Computed values

With r2SCAN+rVV10 with HSE06 band edges, we obtain for trigonal MgAl<sub>2</sub>C<sub>2</sub>(10-11)/cubic CdTe(100) a valence offset (film less substrate) of 0.333 eV and a conduction offset (film less substrate) of 1.57 eV.
With r2SCAN+rVV10 with HSE06 band edges, we obtain for Fm-3m CaO(100) on P3221 SiO2(01-11) a valence offset (film less substrate) of 2.14 eV and a conduction offset (film less substrate) of -0.412 eV.
Calculations on Fm-3m MgO(100) on I4/mcm KN3(001) with r2SCAN+rVV10 with HSE06 band edges yield a valence offset (film less substrate) of 0.762 eV and a conduction offset (film less substrate) of 1.93 eV.
With r2SCAN+rVV10 with HSE06 band edges, we obtain for tetragonal CdZnTe<sub>2</sub>(112) [zincblende (110)]/zinc-blende ZnTe(110) a valence offset (film less substrate) of 0.0293 eV and a conduction offset (film less substrate) of -0.475 eV.
Calculations on cubic strontium fluoride (111) on top of cubic rubidium hexachloroplatinate (111) with r2SCAN+rVV10 with HSE06 band edges yield a valence offset (film less substrate) of -1.88 eV and a conduction offset (film less substrate) of 4.18 eV.
Calculations on tetragonal SnO<sub>2</sub>(101)/orthorhombic Al<sub>4</sub>CO<sub>4</sub>(010) with r2SCAN+rVV10 with HSE06 band edges yield a valence offset (film less substrate) of -0.399 eV and a conduction offset (film less substrate) of -2.75 eV.
With r2SCAN+rVV10 with HSE06 band edges, we obtain for cubic Na<sub>2</sub>Se(111)/monoclinic As<sub>2</sub>Se<sub>3</sub>(010) a valence offset (film less substrate) of 0.156 eV and a conduction offset (film less substrate) of 1.14 eV.
Calculations on cubic BaTe(100)/cubic RbBr(100) with r2SCAN+rVV10 with HSE06 band edges yield a valence offset (film less substrate) of 2.66 eV and a conduction offset (film less substrate) of -0.653 eV.
With r2SCAN+rVV10 with HSE06 band edges, we obtain for tetragonal MgF<sub>2</sub>(100)/hexagonal WS<sub>2</sub>(0001), lattice match 2 a valence offset (film less substrate) of -5.69 eV and a conduction offset (film less substrate) of 2.43 eV.
With r2SCAN+rVV10 with HSE06 band edges, we obtain for hexagonal CdS(10-10)/trigonal Pd<sub>3</sub>P<sub>2</sub>S<sub>8</sub>(0001) a valence offset (film less substrate) of 0.875 eV and a conduction offset (film less substrate) of 0.542 eV.
Calculations on Fm-3m RbF(100) on P63/mmc LiO(10-10) with r2SCAN+rVV10 with HSE06 band edges yield a valence offset (film less substrate) of -2.65 eV and a conduction offset (film less substrate) of 0.728 eV.
With r2SCAN+rVV10 with HSE06 band edges, we obtain for hexagonal ZnO(10-10)/β-TeO<sub>3</sub>(01-12) a valence offset (film less substrate) of 1.78 eV and a conduction offset (film less substrate) of 1.15 eV.